Computed values

[DFT-r2SCAN] SnAlAu2Ba (No. 129), neutral missing tin atom (v_Sn), cell size N_atoms = 30: density of states within about 0.4 eV of the Fermi level = 0.448 states/eV per atom